DFT results

formula & space group & system & theory & mean density of states in a window of roughly ±0.4 eV centred on E$_F$ [states/eV per atom] \\
\hline
Ti$_4$In$_2$C & I4$_1$/amd & molybdenum dopant on a titanium site (13-fold site), 1 in 16 & r2SCAN & 0.687 \\